First-principles data

* 180° wall between polar domains on the (11-20) plane of wurtzite InN, {11-20} inversion domain boundary, biaxially strained by +4% in the plane normal to [0001]: r²SCAN+rVV10 (remark: one structure has almost no gap) mean bond length of In (inside a domain) 2.195 Å, mean bond length of In (at the wall) 2.195 Å, mean bond length of In (at the moving wall's transition state) 2.211 Å
* the 180° domain wall on (10-10) in wurtzite Al0.083In0.917N, the zigzag inversion boundary IDB*, one random arrangement of 216 sites: r²SCAN+rVV10 mean bond length of In (inside a domain) 2.156 Å, mean bond length of Al (inside a domain) 1.926 Å, mean bond length of In (at the wall) 2.151 Å, mean bond length of Al (at the wall) 1.919 Å